HSE run on rhombohedral Sc2PBi(11-20) surface (R-3m, No. 166), 3.8 Å thick layer (remark: doubtful: this k-mesh is coarse for a metal) finished: E_vac − E_CBM = 3.74 eV
MVS run on tetragonal SrHI (P4/nmm, No. 129), sheet, 1 layer thick finished: E_vac − E_CBM = 2.31 eV
GGA-PBEsol run on BaMgAsF, (100) film, with a thickness of about 11 Å, orientation given in the ordered crystal's own axes finished: E_vac − E_CBM = 2.49 eV
HISS run on hexagonal sodium selenide NaSe(11-20) surface (P63/mmc, No. 194), 11.6 Å thick layer finished: E_vac − E_CBM = 3.19 eV
HSE run on tetragonal sodium aluminum selenide NaAlSe2(110) surface (I-42d, No. 122), 9.4 Å thick layer finished: E_vac − E_CBM = 2.58 eV
HSEsol run on francium lutetium selenide FrLuSe2, (11-20) film, about 8 Å thick, orientation given in the ordered crystal's axes, with cesium in place of the outermost francium finished: E_vac − E_CBM = 1.89 eV
GGA-PBEsol run on Ga2PAs (R-3m), (11-20) surface, 9.8 Å film finished: E_vac − E_CBM = 4.26 eV
WC run on cubic sodium lithium rhodium hydride Na2LiRhH6(110) surface (Fm-3m, No. 225), 5.1 Å thick layer finished: E_vac − E_CBM = 1.96 eV
GGA-PBEsol run on hexagonal strontium palladium telluride SrPdTe(11-20) surface (P-6m2, No. 187), 9.2 Å thick layer finished: E_vac − E_CBM = 3.21 eV
GGA-PBEsol run on YbCeSe3 (Cmcm), (100) surface, 4.0 Å film (remark: doubtful: the smearing may have much effect on the result) finished: E_vac − E_CBM = 4.88 eV
GGA-PBEsol run on rhombohedral Li4BaBi2 intermetallic (R-3m, No. 166), (10-10)-oriented surface, 5.6 Å thick layer (remark: doubtful: the cells may differ in a second way, such as a distortion that only some of them made, so their differences needn't come from the stated change) finished: E_vac − E_CBM = 2.61 eV
r²SCAN run on rhombohedral indium tin bromide InSnBr3(11-20) surface (R3c, No. 161), 4.0 Å thick layer finished: E_vac − E_CBM = 2.66 eV
HSE run on FrLi2As, (010) film, about 14 Å thick (on the ordered crystal's own axes), with Na for the outermost Li finished: E_vac − E_CBM = 1.48 eV
LDA run on monoclinic hafnium platinum sulfide Hf3PtS8 (P2/m, No. 10), sheet, 2 layers thick finished: E_vac − E_CBM = 5.38 eV
HSEsol run on rhombohedral ordered MgSe0.25Te0.75(11-20) surface (R3m, No. 160), 8.9 Å thick layer finished: E_vac − E_CBM = 3.17 eV
GGA-PBEsol run on monoclinic InPS2Se2(100) surface (C2, No. 5), 11.8 Å thick layer finished: E_vac − E_CBM = 4.40 eV
HSE run on tungsten molybdenum vanadium selenide WMoVSe6, neutral selenium vacancy (Vac_Se) (next to 1 V and 2 W) in a sheet, 27-atom supercell (remark: doubtful) finished: E_vac − E_CBM = 4.80 eV
HISS+SOC run on monoclinic Pb4Cd2S3Se3(010) surface (C2/m, No. 12), 6.2 Å thick layer finished: E_vac − E_CBM = 4.74 eV
optB86b-vdW run on Ga3PAs2, (010) film, about 10 Å thick ({10-10} on the underlying hexagonal axes) finished: E_vac − E_CBM = 4.03 eV
GGA-PBEsol run on Cd5SSeTe3 (R3m), (11-20) surface, 8.9 Å film finished: E_vac − E_CBM = 4.10 eV
GGA-PBEsol run on monoclinic RbBS3(001) surface (P21/c, No. 14), 11.2 Å thick layer finished: E_vac − E_CBM = 2.73 eV
LDA run on tetragonal BaCdAsF(100) surface (P4/nmm, No. 129), 10.9 Å thick layer finished: E_vac − E_CBM = 3.02 eV
r²SCAN run on orthorhombic hafnium zirconium titanium oxide HfZr2TiO8(100) surface (Imm2, No. 44), 10.1 Å thick layer (remark: doubtful: a label or description may not fit the structure that was computed) finished: E_vac − E_CBM = 5.06 eV
HSE12s+SOC run on ReSeTe, neutral selenium vacancy (V_Se) (site 1 of 2) in a sheet, 36-atom supercell finished: E_vac − E_CBM = 4.16 eV